Computed values

1. clean Ge(100)-p(2×2) surface with asymmetric dimers, surface Ge atom (bonded to 3 Ge, and to C of the adsorbate; 0.4 Å below the adsorbate-free surface's top heavy atom; one of 2 alike) beside intact adsorbed benzene, coverage 0.78 per nm²: PBEsol ΔSCF on r²SCAN+rVV10 geometries (remark: a 3p hole stands in for the 3d one) Ge 3d5/2 core ionization energy (relative to the vacuum level of the surface with no adsorbate, calibrated using one experimental peak) 33.75 eV, Ge 3d5/2 CLS relative to the substrate component -0.07 eV
2. uncovered (100) face of Si$_{0.5}$Ge$_{0.5}$, reconstructed into asymmetric dimers with primitive (2×2) periodicity, surface Ge atom (bonded to Si and Ge, and to F and N of the adsorbate; 0.4 Å below the adsorbate-free surface's top heavy atom) beside reacted NF3 (split into FN (on Ge and Si), F (on Si) and F (on Ge)), coverage 0.82 per nm²: r²SCAN ΔSCF on r²SCAN+rVV10 geometries (remark: one random arrangement of the alloy; a 3p hole stands in for the 3d one; other products may be lower) Ge 3d5/2 core ionization energy (relative to the vacuum level of the surface with no adsorbate, calibrated using one experimental peak) 35.21 eV, Ge 3d5/2 CLS relative to the substrate component 1.29 eV, initial-state contribution to the Ge 3d5/2 core-level shift relative to the substrate peak 0.80 eV, ΔBE_final(Ge 3d5/2) vs. substrate peak 0.49 eV